Computed values

r2SCAN ΔSCF run on amorphous mixed oxide of indium, gallium and zinc in the atomic proportions 3:1:2, In atom (neighbours O at 2.08, 2.17, 2.18, 2.24 and 2.26 Å; H at 1.96 Å; nearest metal In at 3.16 Å; 1.96 Å from the defect) at an O vacancy holding two H (charge +2; as one H on metal and a hydroxyl; the missing O was bonded to 4 In; nearest metals In at 2.1 Å, In at 2.3 Å, In at 2.3 Å, In at 2.6 Å and Ga at 3.5 Å) (remark: not checked against measurements; a learned potential made the glass; without the cell's charged background, about 0.2 eV higher per unit of positive charge) finished: In 3d BE shift vs. mean In BE of the defect-free film = -0.09 eV
DFT (r2SCAN) run on trinickel silicide (Ni₃Si) [Pm3̄m, cubic], niobium dopant on a nickel site, Δμi ≤ 0 and vacancy E_f ≥ 0 as the only bounds on the rich limits, no limits from other compounds (remark: not checked against measurements) finished: dissolution energy of Nb from bulk Nb (Ni-rich) = 1.25 eV, dissolution energy of Nb from bulk Nb (Si-rich) = 0.67 eV
r2SCAN+rVV10//rev-vdW-DF2 run on the reaction Mo(NH3)I3* → Mo(NH2)I3* + H* on Mo/N-terminated β-Mo2N(001) (remark: the same calculation in rev-vdW-DF2 missed its lab check; may include the slab's own magnetism; close to its periodic image, so may depend on the cell's size; only an estimate, as no saddle converged) finished: activation barrier relative to the adsorbed reactant = 0.54 eV
r2SCAN+rVV10 run on GaN(101̄0) with one F atop each top-layer Ga and one H atop each top-layer N, after 6.1 HF/nm² uptake, simulation cell with a 0.99 nm² cross-section parallel to the surface (remark: a rebuilt layer, which a real surface needn't reach; from a provisional projection) finished: ICOHP(H-N), mean for added H bonded to 1 N = -9.40 eV, mean BO(H–N) by ICOBI, added H bonded to 1 N = 0.84
r2SCAN on PBEsol geometries run on amorphous Ru50Mo50, melt-quenched (remark: a learned potential made the glass) finished: approximate fractional Ru character of the projected DOS at εF = 53 %, approximate fractional Mo character of the projected DOS at εF = 47 %
PBEsol on r2SCAN geometries run on interstitial In in amorphous CaMgSi₂O₆, EF = Eg/2 above the VBM (remark: not checked against measurements; a learned potential made the glass) finished: equilibrium charge state = 1 e
harmonic transition-state theory on r2SCAN+rVV10//rev-vdW-DF2 run on Rh–acac bond scission in Rh(acac)(CO)₂* yielding Rh(CO)₂* + acac* on Rh(211) precovered by 11.2 B per nm², 1.78 nm² cell, acac: acetylacetonate (remark: the same calculation in rev-vdW-DF2 missed its lab check on clean surfaces' barriers; the surface itself rearranges; no saddle, and the path may rise further; the slab's lower magnetic state isn't used; may be too fast, as any rise to the separated fragments isn't counted) finished: log10(kf/s⁻¹) at 200 °C = 5.7, log10(kf/s⁻¹) at 300 °C = 7.0, log10(kf/s⁻¹) at 400 °C = 7.9
binary-encounter-Bethe (BEB) theory on G0W0 levels//ωB97X-D3(BJ) run on gaseous GeMe3(OSiMe3), name: trimethyl(trimethylsiloxy)germane (remark: not checked against measurements) finished: electron-impact ionisation rate coefficient for Maxwellian electrons at kT = 2 eV = 5.3e-16 m³/s, electron-impact ionisation rate coefficient for Maxwellian electrons at kT = 3 eV = 4.9e-15 m³/s, electron-impact ionisation rate coefficient for Maxwellian electrons at kT = 5 eV = 3.5e-14 m³/s, electron-impact ionisation rate coefficient for Maxwellian electrons at kT = 10 eV = 1.9e-13 m³/s
harmonic transition-state theory on RPBE//rev-vdW-DF2 run on cyclo[CCCHCCH(O)CH]_ad → CHCCCHCCHO_ad on the (100) surface of Ir finished: log10(kf/s⁻¹) at 200 °C = 7.8, log10(kf/s⁻¹) at 300 °C = 8.9, log10(kf/s⁻¹) at 400 °C = 9.7, log10 kr (s⁻¹) for the reverse reaction at 300 °C = -6.8
DFT (r2SCAN) run on regular O atom near the interface of SiO2 on the polar faces of 4H-SiC, 2.5 Å into the amorphous SiO2 from interface 2, the C face, (000-1), of 4H-SiC against SiO2, total charge +1, reaction: H in a bond of the channel → H on the interface's O (remark: one path at one site in one model; the bonds that change differ from those named; may include a change elsewhere in the stack; not checked against measurements) finished: ETS − EIS = 1.57 eV, reverse reaction barrier = 1.77 eV, EFS − EIS = -0.20 eV
DD-r2SCAN run on CuAu-I ordered InGaAs2 [P-4m2], Be on Ga's site next to S on As's site, an ordered alloy, in its lowest form at each charge (remark: not checked against measurements) finished: lowest principal elastic dipole moment at charge 0 (positive sign: defect expands the lattice) = -7.5 eV, intermediate eigenvalue of the elastic dipole tensor in charge state 0 (positive for lattice expansion) = -7.1 eV, largest eigenvalue of the defect force-dipole tensor at charge 0 (positive when the defect expands the lattice) = -6.5 eV
r2SCAN-D4//ωB97X-D3(BJ) run on the reactant complex of the gas-phase abstraction RhCl3 + GeH3 → RhCl2 + GeH3Cl, doublet (remark: not checked against measurements; a ground state's spin is unsure) finished: H_rel (298 K, separated reactants as zero) = -257.3 kJ mol⁻¹